First-principles data

| Formula | Space group | System | Theory | Remark | Average electron effective mass [m0] |
|---|---|---|---|---|---|
| RaSb₂O₆ | #162 | - | r²SCAN | - | 0.39 |
| Cs₂CaCl₂I₂ | #139 | - | PBEsol+D3(BJ) | - | 0.72 |
| Mg₂HfGeO₆ | #146 | - | HSE06 | - | 0.47 |
| TeSe₂ | #5 | 2D sheet, 3L | r²SCAN+D3(BJ) | doubtful | 0.31 |
| In2TeS4 | C2/m | - | rev-vdW-DF2 | - | 0.31 |
| Cd₄TeS₂Se | #8 | - | LAK | - | 0.14 |
| CdSnSCl2 | Cmcm | sheet, 2 layers | LDA | - | 0.44 |
| Na2Li3RuO4 | C2 | - | r²SCAN | - | 2.96 |
| CdAt₂ | #166 | - | PBEsol+D3 | - | 0.12 |
| SrAg₂Te₂ | #15 | - | r²SCAN | - | 0.23 |
| TlHfSe₂Cl | #11 | - | r²SCAN+rVV10 | doubtful | 0.72 |
| RbZnI3 | C2/m | - | HSEsol | - | 0.34 |
| Ag₂ZrCl₆ | #148 | - | r²SCAN | doubtful | 1.66 |
| SiP | #160 | - | rVV10 | doubtful: the gap is so narrow that the bands may be inverted | 0.30 |
| Be₂HgZnTe₄ | #156 | - | HISS | doubtful | 0.48 |
| SnZnSe₂ | #186 | - | LDA | - | 0.37 |
| SrSnO₂ | #59 | - | PBEsol | doubtful | 0.71 |
| HfS₂ | #12 | - | optB88-vdW | doubtful | 0.53 |
| SrZn2F6 | C2/m | - | LDA | - | 0.52 |
| SnHgSe₂ | #160 | - | r²SCAN+D3(BJ) | - | 0.31 |
| SrY2F8 | C2 | - | PBEsol | - | 0.87 |
| NaSrBi | #189 | - | TASK | - | 0.15 |
| Rb₂LiAlF₆ | #164 | - | PBEsol | - | 0.52 |
| AgSbS₂ | #62 | - | PBEsol | doubtful | 0.33 |